{"formula": "(331) double perovskite Cs2TlAgCl6 surface", "xc": "r²SCAN+rVV10", "surface formation energy [J/m2]": 0.35}
{"formula": "TiTa5C2N", "sg": "Cm", "case": "(201) surface", "xc": "r²SCAN", "surface formation energy [J/m2]": 2.52}